With HSE06, we obtain for Al2NbVO8 in Pmma ((001) biaxial strain, ε∥ = +2.4%, ε⊥ = 0) a mean nearest-neighbor separation of 1.770 Å, a shortest O nearest-neighbour distance of 1.722 Å and a longest O bond length in the first coordination shell of 1.857 Å. With GAM, we obtain for FeTi2Ga2 in P4/mbm (remark: doubtful) a formation energy of -0.31 eV atom⁻¹. Calculations on HfNb4 in C2/m (at the lattice parameters of TiNb4) with r2SCAN yield a DOS within ~0.2 eV of EF of 1.246 states/eV per atom, a VRH shear modulus G of 41.19 GPa, a VRH Young's modulus of 115.2 GPa, a VRH Poisson's ratio of 0.398, a polycrystalline longitudinal sound velocity of 4.865 km/s and a polycrystalline shear wave velocity of 2.004 km/s. With PBEsol, we obtain for Co3AgAu3 in I4mm a net spin moment of 0.73 μ_B/atom.